Calculated properties

Within PBE0-D3(BJ), the gas-phase reaction SiH3Br → SiH2Br + H is found to have a d(Si-H) to the leaving ligand in the reactant of 1.480 Å, a summed Wiberg-Mayer bond order to the departing ligand of 0.94, a relaxed stretching force constant of the bond being broken of 290 N/m, a q_Bader(LG), reactant (LG = leaving group) of -0.66 e and a vertical electronic dissociation energy (unrelaxed fragments) of 379 kJ mol⁻¹.